{"compound": "adsorbed CF2 on bare Cu(100)", "system": "coverage 0.99 × 10¹⁴ cm⁻², molecular state", "method": "vdW-DF2", "min. d(C–Cu), adsorbate C to surface Cu [Å]": 2.05}
{"compound": "Mo(C2H4)F4* fragmentation step giving MoF4* + C2H4* on an Mo(110) slab", "method": "harmonic transition-state theory on rev-vdW-DF2", "remark": "this method missed its lab check on barriers; the saddle has no imaginary mode on a rigid slab", "200 °C forward rate constant, log10(k/s⁻¹)": 5.4, "300 °C forward rate constant, log10(k/s⁻¹)": 6.8, "400 °C forward rate constant, log10(k/s⁻¹)": 7.7, "lg(k_rev/s⁻¹) at 300 °C, site-normalised, unit coverages": 2.0}